Calculated properties

Task: estimate the r2SCAN+rVV10 result for a free-standing HfO2 slab (parent phase: monoclinic P21/c, orientation: (001), cation layers: 6) (2×1 cell, bare, doped with 1 La for Hf and 1 interstitial H per 53 Å² cell, dopants in the outermost cation layer) (remark: not checked against measurements; the k-mesh can miss a band edge).
Answer: ionization energy of the surface near the dopants 6.30 eV, ionization energy at the surface far from the dopants 7.40 eV, electron affinity of the surface near the dopants 2.12 eV, electron affinity (E_vac − EC), far face 3.21 eV and calculated Eg (counting any surface states) 4.18 eV

Q: What does ωB97M-V//ωB97X-D3(BJ) give for the gas-phase formation of Al(C2H5)2(SiH3) and SiH3CH2CH3 from Al(C2H5)3 and Si2H6 by silylation (remark: not checked against measurements)?
A: The enthalpy change of the reaction at 298 K is -6.7 kJ/mol, the molar Gibbs energy change on reaction at 100 °C and a pressure of 1 bar is -15.2 kJ/mol, the molar Gibbs energy change on reaction at 200 °C and a pressure of 1 bar is -17.5 kJ/mol, the molar Gibbs energy change on reaction at 300 °C and a pressure of 1 bar is -19.7 kJ/mol and the molar Gibbs energy change on reaction at 400 °C and a pressure of 1 bar is -21.8 kJ/mol.

Q: What does RPBE on r2SCAN+rVV10 geometries give for isolated In atom on substrate-free 1H-MoSe2 single layer with a through-thickness Se divacancy, one Se atom missing from each face at the same lateral site (remark: not checked against measurements; the top is a crossing of two electronic states)?
A: The activation energy for penetration of the sheet from the site where it lands is 2.87 eV.

Task: estimate the HSE06-D3//r2SCAN+rVV10 result for WF6 adsorbed on bare AlN(10-10) (coverage 1.08 per nm², reacted: split into WF4 (on Al and N) and 2 × F (on Al), 2 W-F bonds opened) (remark: not checked against measurements; other products may be lower).
Answer: adsorption energy with surface reaction, referenced to the gas-phase molecule (exothermic negative) -7.06 eV

Task: estimate the transition-state theory on HSE06-D3(BJ)//r2SCAN+rVV10 result for H2O adsorbed on a full inhibitor layer of butylphosphonic acid (bound by BuPO3H2 + OH* → PC4H10O3* + H2O; 4.5 per nm²) on hydroxylated m-ZrO2(-111), bridging OH coverage 4.5 nm⁻² (A = 1.33 nm², P = 10 Pa) (remark: r2SCAN+rVV10 missed its lab check on layers' densities and losses; the reference surface relaxed to a lower form).
Answer: log10 of the equilibrium site occupancy (fraction of sites) by the intact molecule at 250 °C, neglecting reactions -7.9

Task: estimate the r2SCAN-D4/SMD//B3LYP-D4 result for the aqueous reaction Si(NH2)3(NHSi(OH)3) + H3PO4 → Si(NH2)3(OP(O)(OH)2) + Si(OH)3(NH2) (1 M undissociated species in pure water, implicit solvent only) (remark: checked against only a few measurements).
Answer: change in Gibbs energy on reaction at 25 °C -75.7 kJ/mol

Q: What does harmonic transition-state theory on rev-vdW-DF2 give for the reaction NH2* + O* → NH* + OH* on Si-terminated CoSi2(111) (remark: this method missed its lab check on barriers; a lower minimum lies just before the saddle)?
A: The log10 of the forward rate constant in s⁻¹ at 200 °C, per site at unit coverages is 8.2, the log10 of the forward rate constant in s⁻¹ at 300 °C, per site at unit coverages is 9.3 and the log10 of the forward rate constant in s⁻¹ at 400 °C, per site at unit coverages is 10.1.

Task: estimate the ωB97M-V/SMD//B3LYP-D4 result for TS1 for Si-O cleavage of Si(OSiH3)3-OH (SiO2 cluster model) by HF + H3O⁺ in aqueous solution (3 further explicit waters, etchant at 1 mol/L, its parts already together, associative path; at this point: Si-F forms and 2 H transfers).
Answer: WBI of the Si–O bond to the leaving group 0.71, central Si atomic charge (IAO) 1.90 e, q_IAO(leaving O) -0.87 e and Si-F Wiberg bond order (forming bond) 0.21

Q: What does PBE0-D3(BJ) give for the gas-phase reaction BH3 + H2S → BH2(SH) + H2 (remark: not checked against measurements; the barrier from the reactants' complex may be much higher)?
A: The enthalpy of activation at 298 K (one step, relative to separated reactants) is -14.4 kJ/mol and the entropy of activation at 298 K and 1 bar (elementary step, from separated reactants) is -132 J/(mol K).

Q: What does LAK on r2SCAN geometries give for As-substituted Ge (Fd-3m, dopant site fraction 3.12%, dopant density 1.4×10²¹ cm⁻³) (neutral dopants on a regular lattice, r2SCAN cell of the dopant-free crystal, SOC off, L valley used for the CBM) (remark: not checked against measurements; the sampled k-points may miss some valleys)?
A: The EF − EC (undoped host with the same number of electrons in jellium) is 0.483 eV.

Task: estimate the harmonic transition-state theory on r2SCAN+rVV10//rev-vdW-DF2 result for the surface reaction N2H4(ads) → 2 NH2(ads) on Rh(111) with NH preadsorbed at a coverage of 4.0 nm⁻² (1.01 nm² surface supercell) (remark: the same calculation in rev-vdW-DF2 missed its lab check on clean surfaces' barriers; the slab's lower magnetic state isn't used).
Answer: log10 kf(200 °C) in s⁻¹ 7.9, log10 kf(300 °C) in s⁻¹ 8.7, log10 kf(400 °C) in s⁻¹ 9.2 and log10 of the site-normalized backward rate constant in s⁻¹ at unit coverages, 300 °C -2.8

Task: estimate the HSE06 ΔSCF on r2SCAN+rVV10 geometries result for Ge(100)-(2×1) with the dangling bond of every dimer atom saturated by one H (remark: a 3p hole stands in for the 3d one).
Answer: BE(Ge 3d5/2) relative to E_vac for interior atoms ~4 Å beneath the surface (single-line experimental calibration) 33.71 eV

Task: estimate the transition-state theory on rev-vdW-DF2//r2SCAN+rVV10 result for the reaction RuO4 → RuO3* + O* at a full inhibitor layer of butanoic acid (bound by nPrCOOH → C4H7O2* + ½ H2; 6.1 per nm²), less one molecule per cell, on bare copper(111) (A = 1.48 nm², P = 10 Pa) (remark: not checked against measurements; from a constrained structure, not a true saddle; the inhibitors move aside, over an unknown barrier; the rate leaves out the wait in a deeper state, so may be far too fast; the top may be a constrained point on the way into the layer; with estimated vibrations).
Answer: log10 kr (reverse reaction, kr in s⁻¹) at 250 °C -0.7 and decadic logarithm of the reaction probability per incident molecule at 250 °C -1.6

Task: estimate the transition-state theory on rev-vdW-DF2//r2SCAN+rVV10 result for the reaction Hf(NMe2)4 → C8H23HfN4* + H* (by C-H scission; Hf(NMe2)4 = tetrakis(dimethylamido)hafnium) at a full inhibitor layer of (dimethylamino)trimethylsilane (bound by SiMe3(NMe2) → SiC5H14N* + ½ H2; 1.8 per nm²) on bare platinum(111) (A = 1.67 nm², P = 10 Pa) (remark: not checked against measurements; from a constrained structure, not a true saddle; with estimated vibrations).
Answer: Arrhenius Ea of the reaction from the adsorbed state at 250 °C 0.68 eV, log10(k/s⁻¹) from the adsorbed state at 250 °C 2.7, log10 kr (reverse reaction, kr in s⁻¹) at 250 °C 11.5 and decadic logarithm of the reaction probability per incident molecule at 250 °C -11.6

Task: estimate the ωB97M-V/C-PCM//B3LYP-D4 result for the reaction in water in which HO2⁻ oxidizes the Ge-H bond of Ge(SiH3)F2-H (a molecular model of SiGe) (with 3 more explicit water molecules and 1 mol dm⁻³ etchant, oxidation in more than one step, not the most favourable route found) (remark: this method missed its lab check; probably too high, as this functional overestimates saddles with a long O-O bond; ωB97M-V's barriers for Ge and SiGe are far above those from measured etch rates).
Answer: ΔG‡ at 25 °C (maximum rise in G from the reactants or any prior minimum) 147.0 kJ/mol

Q: What does r2SCAN+rVV10 give for the reaction O-H* + WCl5 → O-WCl4* + HCl at a full inhibitor layer of bis(dimethylamino)dimethylsilane (bound by SiMe2(NMe2)2 + H* → SiC4H12N* + C2H7N; 1.8 per nm²) on amorphous Al2O3 with 7.2 OH per nm² (1.11 nm² cell) (remark: not checked against measurements; one patch of a glass that a learned potential made; the slab has a lower form; the top may be a constrained point on the way into the layer)?
A: The energy of the transition state with respect to the separated reactants is -0.36 eV and the transition-state energy difference between the inhibited and uninhibited surfaces (inhibited − uninhibited, each at its best site) is 1.04 eV.

Q: What does DFT (r2SCAN) give for an O atom (bonded to 2 In and 1 Ga; 3.44 Å from the defect) at an O vacancy holding two H (charge +2; as one H on metal and a hydroxyl; the missing O was bonded to 2 In and 1 Zn; nearest metals In at 2.0 Å, Zn at 2.5 Å, Zn at 2.8 Å, Zn at 3.7 Å and Ga at 4.0 Å) in low-density amorphous InGaZnO4 (4.75 g/cm³) (remark: not checked against measurements; a learned potential made the glass; includes a lasting rearrangement of the glass; without the cell's charged background, about 0.2 eV higher per unit of positive charge; with the core hole its sign may differ)?
A: The initial-state O 1s core-level binding energy shift relative to the O average in the defect-free film is 0.91 eV and the initial-state O 1s core-level binding energy shift relative to the same atom in the defect-free structure is 0.46 eV.

Task: estimate the PBE0-D3(BJ) result for the gas-phase reaction IrCp(CO)(PH3) → IrCp(PH3) + CO (remark: not checked against measurements; a species has a lower, rearranged form).
Answer: bond dissociation enthalpy, ΔH_298 307.8 kJ/mol and ΔrS(298 K, 1 bar) 167 J/(mol K)

Task: estimate the rev-vdW-DF2 result for ZnCl on Ru(0001) (remark: some starts fell apart, so it may be short-lived).
Answer: minimum adsorbate–surface Zn–Ru distance 2.67 angstrom and zinc–chlorine bond length in the adsorbate 2.12 angstrom

Q: What does a mean-field microkinetic model on optB88-vdW//rev-vdW-DF2 (worse than guessing on published processes) give for thermal PtSi ALD on PtSi(011) (Si termination, b < a < c) with Pt(PF3)4 precursor followed by SiH3CH3 co-reactant (doses: 10 Pa for 2 s then 100 Pa for 10 s, with 5 s purges) (remark: this model missed its lab check; growth from the precursor alone may be false; saturation is unsure, as dense layers rebuild the surface; no growth of PtSi; that may be false, as this functional puts deposition too far uphill)?
A: The net number of Pt atoms deposited per unit area per cycle at 100 °C is 0.00 atoms/nm² and the net number of Si atoms deposited per unit area per cycle at 100 °C is 0.00 atoms/nm².

Task: estimate the r2SCAN-D4//ωB97X-D3(BJ) result for the reactant complex of the gas-phase insertion Pt(CH3)2(cod) + SiF2 → Pt(SiF2CH3)(CH3)(cod) (singlet; cod: 1,5-cyclooctadiene) (remark: not checked against measurements).
Answer: enthalpy relative to the separated reactants at 298 K -66.4 kJ/mol

Task: estimate the ωB97M-V/SMD//B3LYP-D4 result for the fourth transition state in the aqueous cleavage of the Si-Cl bond of SiCl3-Cl by water (helped by HF) (3 further explicit waters, etchant at 1 mol/L, associative path; at this point: Si-Cl breaks).
Answer: WBI of the Si–Cl bond to the leaving group 0.41, central Si atomic charge (IAO) 1.31 e and q_IAO(leaving Cl) -0.59 e

Q: What does CCSD(T)//PBE0-D3(BJ) give for the gas-phase reaction CF2Cl2 → CF2Cl + Cl?
A: The bond dissociation enthalpy, ΔH_298 is 333.9 kJ/mol.

Q: What does ωB97M-V//ωB97X-D3(BJ) give for electron-impact ion-pair dissociation of gas-phase [AlH3]2 into AlH3⁺ and AlH3⁻ (remark: not checked against measurements)?
A: The 0 K thermochemical threshold energy is 11.51 eV.

Task: estimate the PBEsol + Boltzmann transport with electron-phonon scattering result for L12 Pd3Sn [Pm-3m] (remark: the same calculation in r2SCAN missed its lab check).
Answer: phonon-limited electrical resistivity at 295 K 32.5 μΩ-cm and electron mean free path λ at 295 K, from the ρλ product and the phonon-limited resistivity 17.1 nm

Task: estimate the r2SCAN + transition-state theory with r2SCAN vibrations result for a Mo self-interstitial (Mo_i) in cubic Mo3Al [Pm-3n] (remark: this method missed its lab check on diffusion in compounds).
Answer: base-10 logarithm of the defect diffusivity in cm²/s at 300 °C -6.0

Task: estimate the RPBE on rescaled r2SCAN geometries result for an extra H atom in amorphous TiSi (in one cell, at the highest saddle of the easiest endless path, with nearby atoms Si 1.72, Ti 1.78, Ti 1.80 Å away, without zero-point energy) (remark: not checked against measurements; for H in metallic glasses such barriers are mostly above the measured ones; a learned potential made the glass).
Answer: activation energy for permeation per atom relative to H2 gas 0.76 eV and activation barrier for diffusion 1.10 eV

Q: What does DD-PBE0 on HSE06 geometries give for the N-vacancy pair (N_C–V_Si) in 4H-SiC [P63mc] (4H polytype, charge -1, spin 1, on the hexagonal site of C and the quasi-cubic site of Si, about Cs symmetry, nucleus: C with 4 Si at 1.87 to 1.90 Å, 2.95 Å from the atom with the most spin, mean of 2 alike)?
A: The isotropic HFCC for ¹³C is 5.92 MHz, the dipolar part of the ¹³C hyperfine interaction, (A∥ − A_iso)/2 is 2.74 MHz and the site spin magnetisation (Voronoi-cell integration) is 0.046 electrons.

Task: estimate the r2SCAN with HSE06 band edges result for Ta on Te's site in alpha-TeO2 [P41212] (remark: this method missed its lab check).
Answer: upper limit of the stable charge-state range 1 e and lowest charge state that is stable -1 e

Task: estimate the ωB97M-V/SMD//B3LYP-D4 result for water attack on the SiN_x model cluster Si(OH)3-NH2 in the aqueous phase with rupture of the Si–N bond (associative pathway in pure water, 6 extra explicit H2O) (remark: this method missed its lab check).
Answer: ΔG(separated reactants → product complex) at 25 °C -34.8 kJ/mol

Q: What does transition-state theory on optB88-vdW//r2SCAN+rVV10 (no better than guessing on published processes) give for the initial uptake of MoCl5 after the inhibitor butylphosphonic acid (100 Pa; a layer with a one-molecule gap in each cell wherever it stays) on amorphous WO3 with 4.1 OH per nm² (a model of tungsten's native oxide) versus amorphous SiO2 with 4.1 OH per nm² (precursor at 10 Pa) (remark: r2SCAN+rVV10 missed its lab check on sticking probabilities; first steps on ideal surfaces, not a film's selectivity; one patch of a glass that a learned potential made; the slab has a lower form; this approach missed its lab check on selectivity; uptake on oxidised W is rough)?
A: The orders of magnitude in uptake-rate ratio, oxidized W over SiO2, at 250 °C is -0.4.

Q: What does scalar-relativistic r2SCAN give for a two-atom system of uncharged Cl and Ca in free space (lowest electronic state found, positive when Ca carries the partial positive charge)?
A: The μ at 1 Å separation is 1.00 D, the μ at 1.1 Å separation is 0.88 D, the μ at 1.2 Å separation is -0.90 D, the μ at 1.3 Å separation is -0.16 D, the μ at 1.4 Å separation is 1.08 D and the μ at 1.5 Å separation is 1.45 D.